First-principles data

formula, symmetry, case, method, result
orthorhombic tantalum chromium nitride TaCr2N, Cmmm, -, hybrid DFT (HSE06), wavenumber of the lowest-lying optical phonon at the Brillouin zone centre (negative if imaginary) 130.9 cm^-1
NbS2, R-3m, -, GFN1-xTB (tight binding), wavenumber of the lowest-lying optical phonon at the Brillouin zone centre (negative if imaginary) 155.8 cm^-1
cubic ScMnNi4 intermetallic, F-43m, -, hybrid DFT (HSE06), wavenumber of the lowest-lying optical phonon at the Brillouin zone centre (negative if imaginary) 123.1 cm^-1
cubic TaFeIrAl intermetallic, F-43m, -, DFT (LDA), wavenumber of the lowest-lying optical phonon at the Brillouin zone centre (negative if imaginary) 170.5 cm^-1
tetragonal yttrium cobalt iridium germanide YCoIrGe2, I-4m2, -, DFT (r2SCAN), wavenumber of the lowest-lying optical phonon at the Brillouin zone centre (negative if imaginary) 118.8 cm^-1
monoclinic ZrSn2S2Se4, C2/m, -, rev-vdW-DF2, wavenumber of the lowest-lying optical phonon at the Brillouin zone centre (negative if imaginary) 16.44 cm^-1
tetragonal yttrium lutetium vanadium oxide YLuV2O8, I-4, -, SevenNet-0 (machine-learned potential), wavenumber of the lowest-lying optical phonon at the Brillouin zone centre (negative if imaginary) 109.6 cm^-1
trigonal Be3Zn3S4Te2, P3m1, -, PET-OMat-S (machine-learned potential), "wavenumber of the lowest-lying optical phonon at the Brillouin zone centre (negative if imaginary) 36.37 cm^-1; mean κ_lat (T = 300 K) 11.46 W/(m K); κL (⊥ c, 300 K) 12.74 W/(m K); lattice thermal conductivity parallel to c (300 K) 8.918 W/(m K); mean phonon thermal conductivity κph at room temperature, excluding phonon-isotope scattering 12.15 W/(m K)"
D022-Mn3Ga, I4/mmm, "+2% uniaxial strain along [001], other dimensions held", DFT (r2SCAN), wavenumber of the lowest-lying optical phonon at the Brillouin zone centre (negative if imaginary) 175.7 cm^-1
orthorhombic magnesium dititanate (MgTi2O5), Cmcm, -, DFT-PBEsol, wavenumber of the lowest-lying optical phonon at the Brillouin zone centre (negative if imaginary) 85.77 cm^-1
tetragonal ordered RbMg0.5Cd0.5As, P-4m2, -, DFT-PBEsol, wavenumber of the lowest-lying optical phonon at the Brillouin zone centre (negative if imaginary) 68.48 cm^-1
In4As2NP, Cm, +1% uniaxial strain along [001], DFT-PBEsol, wavenumber of the lowest-lying optical phonon at the Brillouin zone centre (negative if imaginary) 32.21 cm^-1
orthorhombic ordered Nb0.5Ta0.5W0.5Mo0.5, Pmmm, -, PET-MAD-S 1.6 (machine-learned potential), wavenumber of the lowest-lying optical phonon at the Brillouin zone centre (negative if imaginary) 124.5 cm^-1
monoclinic lead cadmium sulfide PbCd3S4, Cm, -, PET-OMAD-S (machine-learned potential), wavenumber of the lowest-lying optical phonon at the Brillouin zone centre (negative if imaginary) 32.74 cm^-1
tetragonal lithium cadmium tin sulfide Li2CdSnS4, I-42m, -1.5% (001) biaxial strain, DFT (r2SCAN), wavenumber of the lowest-lying optical phonon at the Brillouin zone centre (negative if imaginary) 72.22 cm^-1; one-third of the trace of the high-frequency dielectric tensor 4.665; zero-frequency electronic refractive index (directional average) 2.160; refractive index difference ne − no -0.077
orthorhombic rubidium gold hafnium sulfide Rb2Au2HfS4, C222, in the Rb2Ag2HfS4 lattice, DFT-PBEsol, wavenumber of the lowest-lying optical phonon at the Brillouin zone centre (negative if imaginary) 13.76 cm^-1